C2H6 adsorption complex on clean Ta(110), coverage 0.81 per nm², intact / rev-vdW-DF2 (remark: the same calculation in r2SCAN+rVV10 missed its lab check) / adsorbate binding energy Eb (more negative = stronger binding) -0.20 eV
monoclinic HfO2 (space group P21/c), In on Hf's site next to La on Hf's site, charge -1, spin 1/2, about C1 symmetry, nucleus: Hf with 7 O at 2.05 to 2.21 Å, 2.18 Å from the atom with the most spin / hybrid DFT (HSE06) (remark: this charge is never the stable one; the isotropic part lacks core polarization) / isotropic hyperfine coupling constant of ¹⁷⁷Hf -8.99 MHz / ¹⁷⁷Hf anisotropic hyperfine parameter b (A∥ = a + 2b) -0.45 MHz
amorphous In-Ga-Zn oxide (In:Ga:Zn = 2:1:3), O atom (bonded to 2 Ga and 2 Zn; 3.48 Å from the defect) at an O vacancy holding one H (charge -1; as H on metal; the missing O was bonded to 1 In, 1 Ga and 1 Zn; nearest metals Zn at 1.7 Å, Ga at 1.7 Å, In at 2.3 Å, In at 2.8 Å and Zn at 3.2 Å) / LAK on r2SCAN geometries (remark: such values missed their lab check; a learned potential made the glass; it may ionize in a larger cell; metals trap two of the electrons, and in HSE06 such forms are almost never as stable as charge +1) / ¹⁷O quadrupole coupling C_Q (eQV_zz/h) -2.81 MHz
Al(C2H5)3 adsorbed on Al/Ni-terminated NiAl(110) precovered with 2.4 dmap per nm², 1.64 nm² cell, dmap: 1-dimethylamino-2-propoxide / optB88-vdW//rev-vdW-DF2 (remark: the same calculation in rev-vdW-DF2 missed its lab check on clean surfaces; it may split as it lands; the layer has a lower arrangement that the search missed; the clean surface's cell may differ in width; it binds differently on the clean surface) / weakening of adsorption relative to the clean surface (positive if weaker) 0.47 eV